First-principles data

Calculations on a (001)-oriented BaAu₂SiSe₄ surface (I222) (thickness t = 4.1 Å) with r2SCAN meta-GGA yield an electron affinity (EA) of 3.21 eV.

Calculations on Si substituting for P in SrGeP2O8 (C2/m) (1 in 8) with HSE06 hybrid DFT yield a lattice parameter along the a axis of 7.966 Å, a unit-cell parameter b of 5.118 Å, a c lattice constant of 7.328 Å, a mean distance between the dopant and its 4 nearest neighbours of 1.620 Å and a relative change in volume per atom of 0.662 %.

Calculations on NbRu₂In (Fm3̄m) with optPBE-vdW yield a volume per atom of 16.3 Å^3/atom.

Calculations on Sc₂RuPd (P4/mmm) with SevenNet-0 (machine-learned potential) yield a volume per atom of 17.3 Å^3/atom.

With SCAN+rVV10, we obtain for rhenium at the niobium position in A15 niobium-germanium (site fraction 1/24) (remark: doubtful: it includes the strain energy of another functional's geometry) a substitutional energy of -0.16 eV.

With vdW-DF-cx, we obtain for a two-dimensional crystal of ScSbSe₃ (P2₁/m) (layer number N = 1) (remark: doubtful: it includes the strain energy of another functional's geometry) a heat of formation of -0.93 eV/atom.

Calculations on nitrogen at the oxygen position in MgH₄O₂At₂ (C2/m) (site fraction 1/8) with r2SCAN meta-GGA yield a substitutional energy of 3.79 eV.

With HSE06 hybrid DFT, we obtain for nitrogen at the oxygen position (site 3 of 3) in a sheet of NpSeO₅ (5% N substitution) (remark: doubtful) a computed largest Eg near the Fermi energy of 2.540 eV.

Calculations on a (101̄0)-oriented YSc₂S₃ surface (P3̄m1) (thickness t = 6.4 Å) with HSE06 hybrid DFT yield a computed band-gap energy of 0.00 eV.

Calculations on RuPb2 (P42/mnm) with HSE06 hybrid DFT yield a volume per atom of 25.6 Å^3/atom.

Calculations on a (112̄0)-oriented Co₅Pd₃ surface (R3m) (thickness t = 3.9 Å) with r2SCAN meta-GGA yield a magnetic moment per atom of 1.38 Bohr magnetons per atom.

Calculations on a neutral native aluminum interstitial in LaAg₂Al₃ (P6/mmm) (36-atom supercell) with r2SCAN+SOC yield a density of electronic states g(E) within roughly 0.4 eV on either side of the Fermi level of 0.335 states/eV per atom.